With r2SCAN, we obtain for Ga<sub>2</sub>Fe<sub>2</sub>MgN<sub>5</sub> (space group C2) a theoretical minimum vertical gap between the valence and conduction bands of 0.39 eV. With HSEsol, we obtain for Sr2PI (space group P63/mmc) a formation energy of -1.6 eV atom⁻¹. Calculations on Co<sub>6</sub>Fe<sub>4</sub>Mn<sub>5</sub>Si<sub>5</sub> (space group I-4) with r2SCAN yield an atomic volume of 11 Å³ per atom. With r2SCAN, we obtain for WRe2Ni (space group Cmcm) a magnetization M of 0.0 μ_B/atom. With r2SCAN+U, we obtain for FeCrV2O8 (space group Pmma) a theoretical density of 3.99 g/cm^3 and an energy above the convex hull of competing phases of 5 meV per atom. With r2SCAN, we obtain for NbLi<sub>6</sub>PS<sub>8</sub> (space group Pm) an atomic volume of 21 Å³ per atom. With r2SCAN+U, we obtain for MnTiO4 (space group I41md) an atomic volume of 10 Å³ per atom. Calculations on PdLiF<sub>3</sub> (space group R3c) with r2SCAN yield a magnetization M of 0.0 μ_B/atom. Calculations on Eu<sub>3</sub>SbN (space group Pm-3m) with r2SCAN yield a formation energy of -1.2 eV atom⁻¹. Calculations on MnBeGe (space group P4/nmm) with r2SCAN yield a magnetization M of 0.0 μ_B/atom. Calculations on Ba5O2(O2)3 (space group I4/mmm) with r2SCAN yield an atomic volume of 19 Å³ per atom. With r2SCAN, we obtain for Li2Mo2O7 (space group C2) a formation energy of -2.2 eV atom⁻¹. With r2SCAN, we obtain for FeTiSi (space group P-62m) a theoretical density of 5.54 g/cm^3, an energy above the convex hull of competing phases of -31 meV per atom, a cohesive energy (E<sub>coh</sub>) of 5.32 eV atom⁻¹ and a density of states at the Fermi energy of 0.43 per eV per atom. Measurements on FeTiSi (ordered Fe2P-type superstructure, orthorhombic, Ima2) find a density of 5.57 g/cm³ (directly measured density). With r2SCAN+D4, we obtain for (C3H3N3)2(I2) (space group P-1) a formation energy of 0.2 eV atom⁻¹. With r2SCAN, we obtain for NbTi<sub>2</sub>N<sub>2</sub> (space group I4/mmm) a theoretical density of 6.28 g/cm^3, a cohesive energy (E<sub>coh</sub>) of 6.60 eV atom⁻¹ and a density of states at the Fermi energy of 0.67 per eV per atom. Calculations on BiSb<sub>3</sub>O<sub>8</sub> (space group C2) (gap: HSE06, wavelength: 589, thickness: 500) with an independent-particle absorption spectrum (r2SCAN+rVV10, shifted to HSE06's gap) yield an Abbe number of 25.5. With LDA, we obtain for BaZrO3 (space group R-3c) a magnetization M of 0.0 μ_B/atom. With r2SCAN+U, we obtain for VMgSi<sub>2</sub>O<sub>6</sub> (space group C2/c) a theoretical band gap of 2.2 eV. Calculations on La3CoO6 (space group R-3) with a learned potential, on a structure that the potential relaxed and DFT didn't yield a mean atomic volume of the structure optimised with a machine-learned potential and not with DFT of 13.88 Å³ per atom, a formation energy from a machine-learning potential on its own relaxed structure without DFT relaxation of -3.013 eV atom⁻¹ and a ΔE<sub>MLIP</sub> vs. competing phases (MLIP-relaxed, not DFT-relaxed) of 155 meV per atom. Calculations on PdCs<sub>2</sub>Cl<sub>4</sub> (space group P4/mmm) with HSE06 yield a theoretical minimum vertical gap between the valence and conduction bands of 3.36 eV. With r2SCAN, we obtain for MnFe(CO3)2 (space group P2/c) a formation energy of -1.6 eV atom⁻¹. With r2SCAN0, we obtain for anhydrite (CaSO4) (space group Cmcm) a theoretical minimum vertical gap between the valence and conduction bands of 9.92 eV, a theoretical density of 3.01 g/cm^3 and an energy above the convex hull of competing phases of -272 meV per atom. In the lab, it shows a density of 2.96 g/cm³ (CaSO4 II (anhydrite)). Calculations on BaSrZnWO6 (space group F-43m) with r2SCAN yield a formation energy of -2.7 eV atom⁻¹. With r2SCAN+U, we obtain for thortveitite-type Cr<sub>2</sub>P<sub>2</sub>O<sub>7</sub> a formation energy of -2.3 eV atom⁻¹. With r2SCAN+rVV10, we obtain for PtLu<sub>2</sub>SrO<sub>5</sub> (space group P42<sub>1</sub>2) a theoretical density of 10.19 g/cm^3 and a cohesive energy (E<sub>coh</sub>) of 6.47 eV atom⁻¹. Calculations on VAgK<sub>2</sub>S<sub>4</sub> (space group Fddd) with HSE06 yield a theoretical minimum vertical gap between the valence and conduction bands of 2.06 eV. Calculations on Mn<sub>3</sub>Sb (space group Cmcm) with r2SCAN yield a magnetization M of 0.0 μ_B/atom. Calculations on SnRb<sub>2</sub>Te<sub>5</sub> (space group I4/mcm) with r2SCAN+rVV10 yield a theoretical density of 5.28 g/cm^3, an energy above the convex hull of competing phases of -25 meV per atom and a cohesive energy (E<sub>coh</sub>) of 2.87 eV atom⁻¹. In experiments on SnRb2Te5 (tetragonal), the density is 5.31 g/cm³ (X-ray density). With r2SCAN+U, we obtain for VMnK<sub>2</sub>Br<sub>6</sub> (space group P2<sub>1</sub>/c) a maximum local magnetic moment of 4.57 Bohr magnetons, a spontaneous magnetization of 0.32 T and an energy of the lowest non-ferromagnetic order relative to the ferromagnetic state of 2 meV per magnetic atom. Calculations on ScZrMnNi3 (space group R3m) with r2SCAN yield a theoretical density of 7.13 g/cm^3, an energy above the convex hull of competing phases of 17 meV per atom, a cohesive energy (E<sub>coh</sub>) of 4.88 eV atom⁻¹ and a density of states at the Fermi energy of 0.77 per eV per atom. With r2SCAN, we obtain for Cr<sub>2</sub>CaSe<sub>4</sub> (space group Fd-3m) a magnetization M of 0.9 μ_B/atom. Calculations on ScZr2Ni4Al2Si2 (space group Immm) with PBE yield a K<sub>0</sub> of 141 GPa.